First-principles data

[PBEsol ΔSCF on r2SCAN+rVV10 geometries] pristine hexagonal La₂O₃(0001), F atom (bonded to 3 La of the surface; F-surface La 2.51 to 2.62 Å; one of 2 alike) of reacted hexafluorobutadiene (split into 3 × F (on La) and C4F3 (on La and O)), coverage 0.83 per nm² (remark: not checked against measurements; other products may be lower; a little less sure, as it converged slowly): core-level F 1s binding-energy shift (relative to F bonded to C in gaseous C4F6, a weighted mean over 6 such atoms) = -6.06 eV
[PBEsol ΔSCF on r2SCAN geometries] monoclinic hafnium oxide in P2₁/c, no. 14, complex formed by lutetium replacing hafnium and fluorine replacing oxygen, charge 0, on the O site with 3 Hf at 2.04 to 2.14 Å, atom: F with 2 Hf at 2.11 to 2.25 Å, 1 Lu at 2.22 Å and 3 O at 2.50 to 2.74 Å, part of the defect (remark: such values missed their lab check, which had only other elements): core-level F 1s binding-energy shift (relative to F on O's site at charge +1) = -0.31 eV
[PBEsol ΔSCF on r2SCAN+rVV10 geometries] pristine (0001) facet of β-phase Si₃N₄, F atom (bonded to Si of the surface) of reacted SiF4 (split into F3Si (on N and Si) and F (on Si)), coverage 0.67 per nm² (remark: not checked against measurements; the surface is metastable, as it has a lower form; other products may be lower): core-level F 1s binding-energy shift (relative to F bonded to Si in gaseous SiF4) = -2.71 eV
[HSE06 ΔSCF on r2SCAN+rVV10 geometries] a-SiO₂ capped with 2.1 trimethylsiloxy and 2.1 OH groups per nm², F atom (bonded to Mo; one of 6 alike) of intact adsorbed MoF6, coverage 0.69 per nm² (remark: not checked against measurements; one small patch, and a learned potential made the glass; the surface is metastable, as it has a lower form; at best metastable, as a reacted form is lower; less sure, as electrons probably drifted into a level that the hole pulls down): core-level F 1s binding-energy shift (relative to F bonded to Mo in gaseous MoF6) = -2.25 eV
[HSE06 ΔSCF on r2SCAN+rVV10 geometries] partially F-terminated AlN(0001) (three F to every four top Al atoms), F atom (bonded to W, and to Al of the surface; one of 2 alike) of intact adsorbed WF6, coverage 1.00 per nm² (remark: not checked against measurements; the slab has an unscreened polarization field; a bond of the surface opens): core-level F 1s binding-energy shift (relative to F bonded to W in gaseous WF6) = -0.09 eV
[HSE06 ΔSCF on r2SCAN+rVV10 geometries] clean monoclinic ZrO₂(1̄11) surface, F atom (bonded to Cl) of intact adsorbed ClF3, coverage 0.75 per nm² (remark: not checked against measurements; at best metastable, as a reacted form is lower; less sure, as electrons probably drifted into a level that the hole pulls down): core-level F 1s binding-energy shift (relative to F bonded to Cl in gaseous ClF3, 1.61 Å from its heavy neighbour) = -5.64 eV
[r2SCAN ΔSCF on r2SCAN+rVV10 geometries] fully CH₃-functionalized Si(111), one CH₃ per top-layer atom, F atom (bonded to C of the surface) of reacted F2 (split into CH3F (with CH3 from the slab, with no bond to the surface) and F (on Si)), coverage 0.87 per nm² (remark: not checked against measurements; other products may be lower): core-level F 1s binding-energy shift (relative to F bonded to F in gaseous F2) = -5.57 eV, initial-state part of the F 1s shift (relative to F bonded to F in gaseous F2) = -3.75 eV, final-state (screening) part of the F 1s shift (relative to F bonded to F in gaseous F2) = -1.82 eV
[HSE06 ΔSCF on r2SCAN+rVV10 geometries] clean (0001)-oriented α-Al₂O₃ surface, F atom (bonded to Ti) of intact adsorbed TiF4, coverage 0.73 per nm² (remark: not checked against measurements; partly dissociated, with a bond stretched by over 18%; less sure, as electrons probably drifted into a level that the hole pulls down): core-level F 1s binding-energy shift (relative to F bonded to Ti in gaseous TiF4) = -3.35 eV